{"formula": "WSi₂", "case": "(4 3 3̄) facet, C11b structure, unreconstructed, vicinal to (110)", "xc": "LDA on rescaled PBEsol geometries", "remark": "not checked against measurements", "vacuum work function [eV]": 4.52}